Simulation summary

[LAK on r2SCAN geometries] amorphous ternary oxide containing indium and zinc in a mole ratio of 1 to 5, O atom (bonded to 4 Zn; 2.98 Å from the defect) at an O vacancy (charge 0; the missing O was bonded to 4 Zn; nearest metals Zn at 1.4 Å, Zn at 1.7 Å, Zn at 2.1 Å, Zn at 2.5 Å and Zn at 3.6 Å) (remark: such values missed their lab check; a learned potential made the glass): quadrupole coupling C_Q of ¹⁷O = 1.73 MHz
[transition-state theory on rev-vdW-DF2//r2SCAN+rVV10] bare Cu(111), reaction Hf(NMe2)4 → C8H23HfN4* + H* (by C-H scission; Hf(NMe2)4 = tetrakis(dimethylamido)hafnium) at a full inhibitor layer of trichloro(propyl)silane (bound by Si(nPr)Cl3 → SiC3H7Cl2* + Cl*; 2.0 per nm²), less one molecule per cell,, 1.48 nm² cell, gas at 10 Pa (remark: not checked against measurements; assumes that the H is carried off; the inhibitors move aside, over an unknown barrier; with estimated vibrations): log10 of the net rate per site in s⁻¹, ignoring competing reactions (150 °C) = -0.7, log10 of the net rate per site in s⁻¹, ignoring competing reactions (250 °C) = -1.6, log10 of the net rate per site in s⁻¹, ignoring competing reactions (350 °C) = -2.2
[r2SCAN + T-matrix and Boltzmann transport] 3C-silicon carbide, Pt substitutional on C (PtC), charge +2, no free-carrier scattering, 1e20 defects/cm³ (remark: this method missed its lab check on dopants that give free carriers; the defect's scattering is probably a little low): mean phonon-defect scattering rate (2 THz) = 14 ns⁻¹, mean phonon-defect scattering rate (3 THz) = 560 ns⁻¹, mean phonon-defect scattering rate (4 THz) = 40 ns⁻¹, mean phonon-defect scattering rate (6 THz) = 37 ns⁻¹, mean phonon-defect scattering rate (8 THz) = 96 ns⁻¹, mean phonon-defect scattering rate (12 THz) = 110 ns⁻¹
[HSE06 + one-dimensional multiphonon theory] sinoite (disilicon dinitride oxide), O vacancy defect (VO), net spin 1 μB at charge -1 and 0 μB at charge -2 (remark: a lower electronic state was found; depends on where the coupling is taken; such values missed their lab check badly, and real capture can be far faster): direct multiphonon capture cross-section at 300 K (electron capture at charge -1) = 3e-22 cm², direct multiphonon capture cross-section at 150 K (electron capture at charge -1) = 2.1e-24 cm², direct multiphonon capture cross-section at 450 K (electron capture at charge -1) = 3.5e-21 cm², direct multiphonon capture coefficient at 300 K (electron capture at charge -1) = 5.2e-15 cm³/s, activation energy of the capture cross-section near 300 K (electron capture at charge -1) = 0.17 eV
[optB88-vdW//r2SCAN+rVV10] Ru (0001), bare, reaction MoCl5 → MoCl5* (between the inhibitors) at a full inhibitor layer of acetylacetone (enol) (bound by Hacac → C5H7O2* + ½ H2; 2.5 per nm²), 1.57 nm² cell (remark: not checked against measurements; the inhibitors move aside, over an unknown barrier; the top may be a constrained point on the way into the layer): transition-state energy (relative to the separated reactants) = -1.05 eV
[r2SCAN+rVV10] β-Si3N4(0001) surface with 6.0 NH2/nm² and 6.0 NH/nm², reaction N-SiH2I* + H → N-SiHI* + H2 (hydrogen abstraction by a radical; following N-H* + SiH2I2 → N-SiH2I* + HI; the grafted Si is bonded to one NH of the surface), 1.50 nm² cell: highest occupied level of the slab (before the step, relative to vacuum) = -4.80 eV, lowest unoccupied level of the slab (before the step, relative to vacuum) = -0.94 eV, highest occupied level of the slab (after the step, with any gaseous product gone, relative to vacuum) = -4.87 eV, lowest unoccupied level of the slab (after the step, with any gaseous product gone, relative to vacuum) = -2.93 eV
[r2SCAN molecular dynamics] aluminium oxide (Al2O3), Al primary knock-on atom (PKA), corundum structure, bonded to 6 O, 190-atom cell at 0 K, kicked along [0.57 0.43 -1 -0.31], 3° from pointing at a bonded neighbour, on a line that passes 0.1 Å from the O atom 1.9 Å ahead, one trajectory after a recoil of 39.1 eV: kinetic energy of the struck atom (at 3.37 fs) = 32.18 eV, kinetic energy of the struck atom (at 4.73 fs) = 21.81 eV, kinetic energy of the struck atom (at 7.75 fs) = 3.12 eV, kinetic energy of the struck atom (at 10.98 fs) = 0.85 eV, kinetic energy of the struck atom (at 15.8 fs) = 0.46 eV, kinetic energy of the struck atom (at 24.09 fs) = 0.80 eV
[HSE06 on r2SCAN geometries] In-Ga-Zn oxide (amorphous, 1:1:4 metal atomic ratio), In atom (neighbours O at 2.07, 2.12, 2.13, 2.16 and 2.29 Å; nearest metal Zn at 3.11 Å; 5.38 Å from the defect) at an O vacancy holding one H (charge 0; as H on metal; the missing O was bonded to 2 Ga and 2 Zn; nearest metals Zn at 1.4 Å, Ga at 1.9 Å, Ga at 2.3 Å, Zn at 2.6 Å and Zn at 3.0 Å) (remark: not checked against measurements; a learned potential made the glass; this method's Ga and In couplings were 30 to 70% too small in two measured radicals; the isotropic part lacks core polarization; this form is never the stable one in HSE06): isotropic ¹¹⁵In hyperfine coupling = -35.4 MHz, principal ¹¹⁵In hyperfine value (smallest in size) = -34.1 MHz, principal ¹¹⁵In hyperfine value (middle in size) = -34.3 MHz, principal ¹¹⁵In hyperfine value (largest in size) = -37.8 MHz